Computed values

## Si(100)-(2×1), with one Cl on each dimer atom, etch step (*Si)2(*SiCl)Si• + SF6(g) → (*Si)2(*SiCl)SiF + SF5(g) (the dangling bond taking F from SF6), 1.18 nm² cell
rev-vdW-DF2//r²SCAN+rVV10 results
remark: r2SCAN+rVV10 missed its lab check on barriers; semilocal DFT tends to lower or remove radicals' barriers
activation barrier (from the adsorbed state): 0.10 eV
transition-state energy (relative to the separated reactants): -0.11 eV
reverse barrier (from the adsorbed products): 1.74 eV
overall barrier (largest rise from any state to a later one, desorption included): 0.27 eV

## indium gallium oxide (amorphous, 1 In per 5 Ga), O atom (of a hydroxyl; neighbours Ga at 1.98 Å (which has 5 O), In at 2.29 Å (5 O), In at 2.57 Å (4 O); H at 0.976 Å; 0.98 Å from the defect) at interstitial H (charge -1; as a hydroxyl; nearest metals Ga at 2.6 Å, Ga at 2.6 Å, In at 2.8 Å, Ga at 3.1 Å and Ga at 3.1 Å)
r²SCAN ΔSCF results
remark: a learned potential made the glass; metals trap two of the electrons, and in HSE06 such forms are almost never as stable as charge +1; without the cell's charged background, about 0.2 eV higher per unit of positive charge
core-level O 1s binding-energy shift (relative to its element's mean in the defect-free film): 0.24 eV

## an isolated pair of neutral Ca and Fe atoms, lowest electronic state found
scalar-relativistic r²SCAN results
energy of the next electron configuration found above the lowest (1.8 Å apart): 0.45 eV
energy of the next electron configuration found above the lowest (2 Å apart): 0.12 eV
energy of the next electron configuration found above the lowest (2.2 Å apart): 0.14 eV

## gas-phase reaction MoO2HF → MoO2 + HF
transition-state theory on r²SCAN-D4//ωB97M-V results
remark: not checked against measurements; the saddle lies below the separated products; the program warned about an electronic state; the products need a change of spin
log10 of the high-pressure rate constant in s⁻¹ (200 °C): -18.0
log10 of the high-pressure rate constant in s⁻¹ (300 °C): -12.5
log10 of the high-pressure rate constant in s⁻¹ (400 °C): -8.6

## a-Al2O3 slab with 7.2 surface OH per nm², reaction O-H* + AlMe2(OiPr) → O-AlMe2* + iPrOH (AlMe2(OiPr) = isopropoxodimethylaluminium) at a full inhibitor layer of aniline (bound by aniline + OH* → C6H6N* + H2O; 4.5 per nm²), less one molecule per cell,, 1.11 nm² cell
r²SCAN+rVV10 results
remark: not checked against measurements; an unconfirmed saddle; one patch of a glass that a learned potential made; the slab has a lower form
transition-state energy (relative to the separated reactants): -0.24 eV
activation barrier (from the adsorbed state): 0.80 eV
shift of the transition-state energy by the inhibitor (inhibited less uninhibited surface, each at its best site): 2.17 eV

## In-Ga-Zn oxide (amorphous, 4:1:1 metal atomic ratio), In atom (bonded to 5 O at 2.04 to 2.36 Å), defect-free, quenched sample 3
r²SCAN with semicore states results
remark: such values missed their lab check, which had only other elements; a learned potential made the glass
quadrupole coupling C_Q of ¹¹⁵In: -314 MHz

## gas-phase ion-pair process e + H2S2 → SH⁺ + SH⁻ + e, parent molecule: disulfane
ωB97M-V//ωB97X-D3(BJ) results
remark: not checked against measurements
thermochemical threshold energy at 0 K: 10.84 eV

## V_O near the a-SiO2/a-InGaZnO4 interface, model 2, 6.6 Å into the amorphous InGaZnO4 from interface 1, total charge 0, reaction: the O vacancy + H2 → 2 H on its cations
r²SCAN+rVV10 results
remark: one path at one site in one model; not checked against measurements
forward barrier: 1.14 eV
reverse barrier: 1.80 eV
reaction energy (final less initial state): -0.66 eV

## gas-phase dissociative electron attachment e⁻ + Ru(OMe) → Ru⁻ + OCH3
r²SCAN-D4//ωB97X-D3(BJ) results
remark: not checked against measurements; an atom's spin-orbit lowering may be too small
thermochemical threshold energy at 0 K: 1.97 eV

## BP in F-43m, coherent twin boundary on (111), a rotation twin, repeated every 34 Å
HSE06 on r²SCAN geometries results
remark: not checked against measurements
calculated band gap without the fault: 1.959 eV

## quartz (SiO2) in P3221, point defect Pd_Si, net spin 1 μB at charge -1 and 0 μB at charge -2, in a metastable form at charge -1
HISS results
remark: a lower state was found; such values missed their lab check
vertical emission energy if radiative (electron capture at charge -1): 2.16 eV
vertical photoionization energy (electron release from charge -2): 4.67 eV
vertical emission energy if radiative (hole capture at charge -2): 4.30 eV
vertical photoionization energy (hole release from charge -1): 6.81 eV

## clean CoSi2(111) terminated by a Si-Co-Si trilayer, H2 adsorbed, 1.10 nm² cell
transition-state theory on optB88-vdW//r²SCAN+rVV10 results
remark: not checked against measurements
log10 of the rate constant of molecular desorption in s⁻¹ (150 °C): 11.0
log10 of the rate constant of molecular desorption in s⁻¹ (250 °C): 11.0
log10 of the rate constant of molecular desorption in s⁻¹ (350 °C): 11.0
log10 of the rate constant of molecular desorption in s⁻¹ (450 °C): 11.0

## clean NiAl(110) surface, N atom (bonded to 2 C and Si, and to Al of the surface) of intact adsorbed SiH3(NEt2), coverage 1.08 per nm²
PBEsol ΔSCF on r²SCAN+rVV10 geometries results
remark: its lab check passed, but had no case like this
core-level N 1s binding energy (from the Fermi level, calibrated to one measured line): 399.20 eV

## mixed-dimer (2×4) reconstruction of clean InP(001), reaction AsH2C(CH3)3(g) → AsHC(CH3)3* + H* (dissociative adsorption; AsHC(CH3)3 goes to the In atom and H to the P atom) at the two atoms of one dimer (bare In and bare P), 2.77 nm² cell
rev-vdW-DF2//r²SCAN+rVV10 results
remark: not checked against measurements
adsorption energy before reaction (negative if bound): -0.74 eV
reaction energy (from the separated reactants to the product): -0.99 eV

## substitutional Cl at the O site in a-InGaZnO with In:Ga:Zn = 1:2:1, at an O site originally bonded to Ga at 1.95 Å, Ga at 1.98 Å, Zn at 2.03 Å, In at 2.16 Å
DFT (r2SCAN) results
remark: a learned potential made the glass; not checked against measurements; one site in one model
reaction energy of filling the O vacancy (negative if favourable) (from ½Cl2, charge 0 when empty and +1 when filled, Fermi level at the conduction band minimum): -2.30 eV
reaction energy of filling the O vacancy (negative if favourable) (from ½Cl2, charge +2 when empty and +1 when filled, Fermi level at the conduction band minimum): -2.26 eV

## transfer of CH3 from adsorbed Si(CH3)2(OC(CF3)(CHC(CF3)(O))) to the Ir(111) surface to leave adsorbed Si(CH3)(OC(CF3)(CHC(CF3)(O)))
r²SCAN+rVV10//rev-vdW-DF2 results
remark: not checked against measurements
reaction energy (each species adsorbed separately): -0.48 eV

## clean TiN(100) surface, reaction HfCl4 → HfCl3* + Cl* at a full inhibitor layer of ethanol (bound by EtOH → C2H5O* + ½ H2; 6.7 per nm²), 1.78 nm² cell
optB88-vdW//r²SCAN+rVV10 results
remark: not checked against measurements
reaction energy (from the separated reactants to the adsorbed products): -0.56 eV

## In-Ga-Zn oxide (amorphous, 5:1:3 metal atomic ratio), Zn atom (bonded to 4 O; 2.47 Å from the defect) at an O vacancy holding one H (charge +1; as H on metal; the missing O was bonded to 2 In and 2 Zn; nearest metals Zn at 1.7 Å, In at 2.5 Å, In at 2.7 Å, Zn at 2.8 Å and Ga at 3.1 Å)
DFT (r2SCAN) results
remark: such values missed their lab check; a learned potential made the glass; includes a lasting rearrangement of the glass
quadrupole coupling C_Q of ⁶⁷Zn: 23.8 MHz
field-gradient asymmetry η: 0.02

## amorphous SiBCN containing 8 atomic percent hydrogen (modeled as Si28B24N54C8H10), reaction Si-C + NH3 → Si-NH2 + H-C of one molecule with one Si-C bond, at one 1.81 Å bond picked as typical, with the attacked Si bonded to 2 N and 2 C, and the leaving C to 2 B and 2 Si at angles of 81°, 104° and 132° to the bond
rev-vdW-DF2 on r²SCAN+rVV10 geometries results
remark: not checked against measurements; the glass is a bond-switching model; this glass's gap and easiest reactions may be those of defects
energy of the molecule beside the bond before it reacts (relative to the free gas and the empty glass): -0.71 eV

## low-density a-InGaZnO4 model with ρ = 5.24 g·cm⁻³, In atom (neighbours O at 2.06, 2.08, 2.09, 2.15 and 2.16 Å; nearest metal Ga at 2.93 Å; 4.96 Å from the defect) at an O vacancy holding one H (charge 0; as H on metal; the missing O was bonded to 1 In, 1 Ga and 1 Zn; nearest metals Ga at 1.9 Å, Zn at 2.3 Å, In at 2.3 Å, Zn at 2.7 Å and In at 3.2 Å)
LAK on r²SCAN geometries results
remark: not checked against measurements; a learned potential made the glass; it may ionize in a larger cell; the isotropic part lacks core polarization; this form is never the stable one in HSE06
isotropic ¹¹⁵In hyperfine coupling: 41.1 MHz
principal ¹¹⁵In hyperfine value (smallest in size): 40.8 MHz
principal ¹¹⁵In hyperfine value (middle in size): 41.1 MHz
principal ¹¹⁵In hyperfine value (largest in size): 41.3 MHz

## β-Si3N4, Si_N-V_N, charge -3, spin 1/2, on the N site with 3 Si at a mean 1.74 Å and the N site with 3 Si at a mean 1.74 Å, about C1 symmetry, nucleus: Si with 3 N at 1.74 to 1.79 Å and 1 Si at 2.20 Å, 4.74 Å from the atom with the most spin
hybrid DFT (HSE06) results
net spin on the atom (in its Voronoi cell): 0.046 electrons
net s spin on the atom (in its PAW sphere): 0.012 electrons
net p spin on the atom (in its PAW sphere): 0.011 electrons
net d spin on the atom (in its PAW sphere): 0.001 electrons

## step in which adsorbed Rh(CH2CHCHCH2) and adsorbed O react to give adsorbed Rh(CH2CHCCH2) and adsorbed OH on Rh(211)
RPBE//rev-vdW-DF2 results
remark: this method puts whole depositions too far uphill
reaction energy (each species adsorbed separately): 0.11 eV

## NiSi in Pnma, (101) surface, outer planes as cut: Si/Si/Ni2/Ni at depths of 0.0/0.6/0.8/2.2 Å, axes: 5.2 × 3.4 × 5.6 Å
optB88-vdW//rev-vdW-DF2 results
remark: not checked against measurements
surface energy: 1.84 J/m2

## an isolated pair of neutral Co and Pd atoms, lowest electronic state found, spin-unrestricted
scalar-relativistic r²SCAN results
expectation value of S² (0.7 Å apart): 3.75
expectation value of S² (0.8 Å apart): 3.75
expectation value of S² (0.9 Å apart): 3.76
expectation value of S² (1 Å apart): 3.76
expectation value of S² (1.1 Å apart): 3.76
expectation value of S² (1.2 Å apart): 3.76